* ionization of the monoanion [Co(C₆H₅O₇)(H₂O)₃]⁻ to the dianion [Co(C₆H₅O₇)(OH)(H₂O)₂]²⁻ and H⁺ in aqueous media, ligand, in any protonation state: citrate: ωB97M-V/SMD//B3LYP-D4 with 12 explicit outer waters (remark: this method missed its lab check; the method's mean absolute error on like measurements is 1.6 log units) ionisation constant pKa at 25 °C 12.6, Δ_rG° at 25 °C 71.7 kJ/mol
* Si(100)-(2×1), with one H on each dimer atom, after replacing 1.7 H per nm² by I, reaction H(surface) + HI(g) → I(surface) + H2(g), 1.18 nm² cell: RPBE//r2SCAN+rVV10 (remark: r2SCAN+rVV10 missed its lab check on metals) mean ΔE_rxn from zero up to this coverage -0.68 eV, incremental reaction energy, averaged from 0.8 per nm² up to this coverage -0.68 eV
* a-HfO₂ with an OH site density of 6.7 sites/nm², reaction O-H* + WF6 → O-WF5* + HF, slab cell with a surface area of 1.19 nm²: r2SCAN+rVV10 (remark: one patch of a glass that a learned potential made) transition-state Bader charge of the reacting W atom 3.41 e, transition-state Bader charge of the reacting F atom -0.76 e
* amorphous In-Ga-Zn oxide (In:Ga:Zn = 3:1:2), Zn atom (bonded to 3 O; to 4 O without the defect; 1.84 Å from the defect) at an O vacancy (charge 0; the missing O was bonded to 1 In, 1 Ga and 2 Zn; nearest metals In at 1.4 Å, Zn at 1.8 Å, Zn at 2.6 Å, Ga at 3.0 Å and Ga at 3.6 Å): LAK on r2SCAN geometries (remark: such values missed their lab check; a learned potential made the glass) ⁶⁷Zn NQCC (C_Q) 10.2 MHz
* one added water molecule (whole or as two hydroxyls) in amorphous InGaZnO4 (cooled at 3 K/ps), at a site beside a void where it rests at charge 0 as two hydroxyls, with O bonded to Zn at 2.17 Å, In at 2.21 Å, Ga at 2.31 Å, and O bonded to Ga at 1.99 Å, In at 2.15 Å, Fermi level at the conduction band minimum, against water vapour: HSE06 (relaxed in HSE06) (remark: a learned potential made the glass; not checked against measurements, and a related check on crystals missed; without dispersion; one site in one model) formation energy of the defect in the 0 charge state -0.80 eV
* amorphous SiO2 of low density, one Cl2 molecule, at one cell's lowest site, centred 3.52 Å from the nearest atom of the undisturbed glass, closest contact Cl to O 2.91 Å, at rest: r2SCAN+rVV10 (remark: the glass is a bond-switching model) net charge of the molecule from Bader analysis -0.02 e, molecular bond distance d_mol 1.991 Å, maximum atomic displacement of the glass 0.04 Å, glass strain energy 0.01 eV
* InGaZnO4 (R3m) with Al on 11.1% of the Zn sites (1.4×10²¹ cm⁻³), crystal with Ga and Zn in separate layers, periodic array of neutral dopants, at the undoped r2SCAN lattice, no spin-orbit coupling: TASK on r2SCAN geometries (remark: the same calculation in HSE06 missed its lab check) optical effective mass along the c axis (undoped host, rigid bands, same electron concentration) 0.557 m0, in-plane (⊥ c) electron optical mass for the rigid-band host at equal carrier concentration 0.444 m0
* reaction SiF₃(NH₂) + H₃PO₄ → NH₃ + SiF₃(OP(O)(OH)₂) in water, non-ionized species at 1 mol·L⁻¹ in pure water, solvent not modeled explicitly: DLPNO-CCSD(T)/CBS//B3LYP-D4 plus ωB97M-V/SMD solvation (remark: checked against only a few measurements) Gibbs free energy change for the reaction at 25 °C -10.6 kJ/mol
* single interstitial Re atom in a-Ti₃₇Al₂₇C₃₆, relaxation started from the biggest holes in the network, averaged over sites: RPBE on r2SCAN geometries (remark: the same calculation in r2SCAN missed its lab check; a learned potential made the glass; single hops understate the barrier to diffusion) migration barrier of the lowest-energy single hop, relative to its starting site 1.21 eV, transition-state solution energy for the easiest hop, relative to bulk rhenium 1.31 eV
* reaction NbBr₅(g) + Si₂H₆(g) → Nb(SiH₃)Br₄(g) + SiH₃Br(g): ωB97X-D3(BJ) Nb-Si bond length in the first product (bond formed by the reaction) 2.60 Å, Mayer bond order of the first product's new niobium–silicon bond 0.94, Hirshfeld stockholder charge on the first product's niobium atom 0.53 e, new Si–Br bond length in the second product 2.21 Å, Si–Br Mayer bond order in the second product (new bond) 1.13, net charge on Si in the second product from Hirshfeld population analysis 0.31 e
* aqueous cleavage of the Si-H bond of Si(OH)-H on an edge of a ten-atom cage cut from silicon and capped with H, as on a (100) face (a cluster model of silicon) by HF2⁻, 3 additional explicit water molecules, 1 M etchant, associative mechanism: r2SCAN-D4/SMD//B3LYP-D4 (remark: this method missed its lab check) Gibbs free energy of the reactant complex relative to the separated reactants at 25 °C 12.7 kJ/mol, Gibbs activation energy ΔG‡ of TS1 measured from the separate reactants (2 H transfers with formation of the Si-F bond, 25 °C) 44.7 kJ/mol, free energy of the adduct intermediate relative to the isolated reactants at 25 °C 40.8 kJ/mol, relative Gibbs free energy of transition state 2 at 25 °C (Si–H bond cleavage plus 2 H transfers, separated reactants = 0) 59.2 kJ/mol, ΔG_PC relative to isolated reactants (T = 25 °C) -70.4 kJ/mol
* CH₂CHCHCHCCH on the Al-terminated (001) surface of θ-phase CuAl₂: r2SCAN+rVV10//rev-vdW-DF2 (remark: the same calculation in rev-vdW-DF2 missed its lab check on binding energies) ΔG of adsorption at 200 °C and a pressure of 10 Pa, harmonic adsorbate model -2.04 eV, ΔG of adsorption at 300 °C and a pressure of 10 Pa, harmonic adsorbate model -1.71 eV, ΔG of adsorption at 400 °C and a pressure of 10 Pa, harmonic adsorbate model -1.39 eV
* reaction MoH2Cp2* → MoH2(cyclo[CCHCHCHCH])(Cp)* + H* on Si-terminated Mo5Si3(110): harmonic transition-state theory on RPBE//rev-vdW-DF2 (remark: the saddle has no imaginary mode on a rigid slab; the reactant is unbound in this method, so this means little) 200 °C forward rate constant, log10(k/s⁻¹) 4.1, 300 °C forward rate constant, log10(k/s⁻¹) 5.6, 400 °C forward rate constant, log10(k/s⁻¹) 6.6
* Sn-doped t-ZrO₂ (P42/nmc, 18.8% Sn on cation sites), relaxed lattice parameters and positions (zero stress), one Zr₂₆Sn₆O₆₄ SQS, no configurational averaging: r2SCAN+rVV10 effective coordination number of tin 5.5, mean bond distance of Sn to its bonded neighbours 2.055 Å, effective coordination number of zirconium 6.4, mean bond distance of Zr to its bonded neighbours 2.143 Å, effective coordination number of oxygen 3.1, mean bond distance of O to its bonded neighbours 2.126 Å
* the gas-phase reaction Ga(nBu)Cl2 → GaCl2 + nBu: ωB97M(2)//PBE0-D3(BJ) (remark: not checked against measurements) reaction enthalpy for bond cleavage at 298 K 310.7 kJ/mol
* alpha-alumina (R3̄c), defect pair of substitutional C on the O site and H in an interstitial position, charge +1, atom: C with 1 H at 1.08 Å, 1 O at 1.71 Å and 4 Al at 1.99 to 2.22 Å, part of the defect: r2SCAN ΔSCF (remark: such values missed their lab check; less sure, as charge may have moved towards the hole) ΔE_B(C 1s) relative to C_Al (q = +1) -7.12 eV, final-state contribution to the C 1s core-level shift relative to C on the Al site in charge state +1 -0.33 eV